DFT results

[transition-state theory on HSE06-D3(BJ)//r²SCAN+rVV10] Si(100)-(2×1):H with one H per dimer atom, reaction Si-H* + SiH3Cl → Si-Cl* + SiH4, supercell area 1.18 nm², p_gas = 10 Pa (remark: r2SCAN+rVV10 missed its lab check on sticking probabilities): Arrhenius activation energy at 250 °C, relative to the adsorbed state = 1.70 eV, log10 of the first-order rate constant for reaction of the adsorbed species, in s⁻¹, at 250 °C = -3.5, base-10 logarithm of the reverse rate coefficient in s⁻¹ at 250 °C = -4.1, lg of the reactive collision probability at the surface at 250 °C = -16.2
[rev-vdW-DF2//r²SCAN+rVV10] initially clean bixbyite In2O3(111) with 5.1 O atoms per nm² each replaced by 2 F, reaction O(surface) + 2 HF(g) → 2 F(surface) + H2O(g), 1.78 nm² surface cell (remark: not checked against measurements; a rebuilt layer, which a real surface needn't reach): ΔE_r averaged over coverage from 0 to this value = -1.39 eV, average ΔE of reaction over the coverage range from 3.4 per nm² to the present coverage = -1.13 eV
[r²SCAN+rVV10 on r²SCAN geometries] Be interstitial in a-SiO2, midgap Fermi level (remark: not checked against measurements; a learned potential made the glass; no lower charge was tried): stable charge state q = 0.00 e
[LDA] Ti-site co-substituted CaTiO3 perovskite (1 Al + 1 Nb, 8-f.u. cell), stress-free P-1 structure, most stable ordering found, pseudocubic frame with a ≤ b ≤ c (remark: the same calculation in r2SCAN+rVV10 missed its lab check): soft-mode frequency along the a axis = 98 cm-1, ω_soft (E ∥ b) = 97 cm-1, soft phonon frequency for polarization along c = 95 cm-1, fraction of the a-axis ionic permittivity due to the soft mode = 0.21, soft-mode dielectric strength normalised to the sum over all polar phonons (E ∥ b) = 0.12, proportion of the ionic dielectric response along c arising from the soft phonon = 0.23